Formula, Space group, Case, Method, Result
NbPdGe, P4/nmm, on the lattice of VPdGe, DFT-r2SCAN, mean distance to the nearest neighbour 2.482 Å; mean distance from the Nb site to its 12 nearest neighbours 2.722 Å
LaTiO3, Pnma, on the lattice of LaLuO3, DFT (LDA), mean distance to the nearest neighbour 2.175 Å; mean distance from the Ti site to its 6 nearest neighbours 2.099 Å
Zn2BiNbN4, "Pm, No. 6", "(010)-plane biaxial strain: +1.5%, cell clamped out of plane", DFT-PBEsol, mean distance to the nearest neighbour 2.017 Å; shortest distance from N to its first shell of neighbours 1.811 Å; longest distance from N to its first shell of neighbours 2.357 Å
ZnSnN2, "R3m, No. 160", "(11-20)-plane biaxial strain: +2.25%, cell clamped out of plane", DFT-PBE, mean distance to the nearest neighbour 2.088 Å; shortest distance from N to its first shell of neighbours 2.056 Å; longest distance from N to its first shell of neighbours 2.203 Å
FeF2, "P4_2/mnm, No. 136", in the CoF2 lattice, DFT-PBEsol, mean distance to the nearest neighbour 1.967 Å; mean distance from the Fe site to its 6 nearest neighbours 2.029 Å
nevskite (BiSe), -, "(0001)-plane biaxial strain: -4.5%, cell clamped out of plane", PBE+D3(BJ), mean distance to the nearest neighbour 2.883 Å; shortest distance from Se to its first shell of neighbours 2.820 Å; longest distance from Se to its first shell of neighbours 3.015 Å
rhombohedral BaTiO3, R3m, "+3% uniaxial strain along [0001], other dimensions held", DFT-PBEsol, mean distance to the nearest neighbour 2.056 Å; shortest distance from Ba to its first shell of neighbours 2.790 Å; longest distance from Ba to its first shell of neighbours 2.988 Å
W2Mo, "Fmmm, No. 69", "uniaxially strained by +1.5% along [010], zero transverse strain", DFT-r2SCAN, mean distance to the nearest neighbour 2.743 Å; shortest distance from W to its first shell of neighbours 2.743 Å; longest distance from W to its first shell of neighbours 2.769 Å
ScZn5, "P6/mmm, No. 191", in the ScNi5 lattice, DFT-PBE, mean distance to the nearest neighbour 2.447 Å; mean distance from the Zn site to its first shell of neighbours 2.398 Å
PbGe2SnTe5, "P3m1, No. 156", "(0001)-plane biaxial strain: +2%, cell clamped out of plane", rev-vdW-DF2, mean distance to the nearest neighbour 2.993 Å; shortest distance from Pb to its first shell of neighbours 3.055 Å; longest distance from Pb to its first shell of neighbours 3.055 Å
ReC2, "P6_3/mmc, No. 194", in the ReB2 lattice, DFT-r2SCAN, mean distance to the nearest neighbour 1.983 Å; mean distance from the C site to its 3 nearest neighbours 1.860 Å
VO2, "P4_2/mnm, No. 136", in the NbO2 lattice, DFT-PBEsol, mean distance to the nearest neighbour 1.931 Å; mean distance from the V site to its 6 nearest neighbours 2.019 Å
IrCoAl4, "Cmmm, No. 65", "uniaxially strained by +1.5% along [100], zero transverse strain", DFT-PBEsol, mean distance to the nearest neighbour 2.485 Å; shortest distance from Ir to its first shell of neighbours 2.506 Å; longest distance from Ir to its first shell of neighbours 2.749 Å
BiSbS3, -, freestanding sheet, DFT-PBEsol, mean distance to the nearest neighbour 2.722 Å; height between the outermost atoms 6.536 Å; lattice constant a 3.921 Å; mean distance from the S site to its first shell of neighbours 2.797 Å
SnSe2, -, "freestanding sheet, biaxial strain ε_∥ = +1.5%", DFT-PBEsol, mean distance to the nearest neighbour 2.722 Å; height between the outermost atoms 3.135 Å; shortest distance from Sn to its first shell of neighbours 2.722 Å; longest distance from Sn to its first shell of neighbours 2.722 Å
ordered ReS0.5Se1.5, -, "freestanding sheet, in the W2SSe3 lattice", DFT-PBEsol, mean distance to the nearest neighbour 2.445 Å; height between the outermost atoms 3.538 Å; mean distance from the Re site to its 6 nearest neighbours 2.504 Å
LaLiOS, "P4/nmm, No. 129", in the NdLiOS lattice, DFT-PBEsol, mean distance to the nearest neighbour 2.347 Å; mean distance from the La site to its 4 nearest neighbours 2.315 Å
FeCoMnNi, "Pmmm, No. 47", in the FeCoPtNi lattice, DFT-PBEsol, mean distance to the nearest neighbour 2.544 Å; mean distance from the Mn site to its 12 nearest neighbours 2.564 Å
Al2O3, "R-3, No. 148", +1.5% shear deformation between [1-100] and [0001], DFT-PBEsol, mean distance to the nearest neighbour 1.859 Å; shortest distance from O to its first shell of neighbours 1.843 Å; longest distance from O to its first shell of neighbours 2.025 Å
In5Sn, "C2/m, No. 12", "(010)-plane biaxial strain: +1.5%, cell clamped out of plane", DFT-PBEsol, mean distance to the nearest neighbour 3.298 Å; shortest distance from In to its first shell of neighbours 3.295 Å; longest distance from In to its first shell of neighbours 3.490 Å
ordered Al0.25In0.75As, "P-43m, No. 215", +3% shear deformation between [110] and [001], DFT-PBE, mean distance to the nearest neighbour 2.561 Å; shortest distance from Al to its first shell of neighbours 2.497 Å; longest distance from Al to its first shell of neighbours 2.526 Å
ordered Ba0.5Sr0.5Hf0.5Zr0.5O3, "F-43m, No. 216", in the BaSrHfTiO6 lattice, DFT-PBE, mean distance to the nearest neighbour 2.211 Å; mean distance from the Zr site to its 6 nearest neighbours 2.042 Å
CdO, "P4/nmm, No. 129", in the SnO lattice, rev-vdW-DF2, mean distance to the nearest neighbour 2.185 Å; mean distance from the Cd site to its 4 nearest neighbours 2.185 Å
ordered GeS0.25Se0.5Te0.25, "Pm, No. 6", "(001)-plane biaxial strain: +2%, cell clamped out of plane", rev-vdW-DF2, mean distance to the nearest neighbour 2.562 Å; shortest distance from S to its first shell of neighbours 2.419 Å; longest distance from S to its first shell of neighbours 2.544 Å
ordered W0.5Mo0.5N, "P-3m1, No. 164", +0.75% shear deformation between [0001] and [1-100], DFT-PBE, mean distance to the nearest neighbour 2.179 Å; shortest distance from W to its first shell of neighbours 2.175 Å; longest distance from W to its first shell of neighbours 2.187 Å
cubic SrTiO3, "Pm-3m, No. 221", "uniaxially strained by +2.25% along [111], zero transverse strain", DFT-PBE, mean distance to the nearest neighbour 2.141 Å; shortest distance from O to its first shell of neighbours 1.981 Å; longest distance from O to its first shell of neighbours 1.981 Å
CdZnO2, Cmmm, on the lattice of MgZnO2, DFT-r2SCAN, mean distance to the nearest neighbour 1.908 Å; mean distance from the Cd site to its 4 nearest neighbours 2.080 Å
Hf3S4Se2, -, "freestanding sheet, uniaxially strained in-plane by +1%, normal to a shortest lattice vector, remaining dimensions unchanged", DFT-PBE, mean distance to the nearest neighbour 2.577 Å; height between the outermost atoms 3.278 Å; shortest distance from Hf to its first shell of neighbours 2.538 Å; longest distance from Hf to its first shell of neighbours 2.695 Å
ZrPtSe2Te2, -, "freestanding sheet, biaxial strain ε_∥ = -1.5%", DFT-r2SCAN, mean distance to the nearest neighbour 2.614 Å; height between the outermost atoms 3.472 Å; shortest distance from Se to its first shell of neighbours 2.545 Å; longest distance from Se to its first shell of neighbours 2.662 Å
ordered PbZr0.5Ti0.5O3, "Pmm2, No. 25", "(010)-plane biaxial strain: +1.5%, cell clamped out of plane", DFT-PBEsol, mean distance to the nearest neighbour 2.038 Å; shortest distance from Zr to its first shell of neighbours 1.968 Å; longest distance from Zr to its first shell of neighbours 2.360 Å
RuNiCuAl, "P4mm, No. 99", "uniaxially strained by +2% along [001], zero transverse strain", DFT-PBEsol, mean distance to the nearest neighbour 2.491 Å; shortest distance from Ru to its first shell of neighbours 2.560 Å; longest distance from Ru to its first shell of neighbours 2.916 Å
VNiP, F-43m, +3.6% shear strain between [001] and [110], DFT-PBEsol, mean distance to the nearest neighbour 2.308 Å; shortest distance from Ni to its first shell of neighbours 2.301 Å; longest distance from Ni to its first shell of neighbours 2.358 Å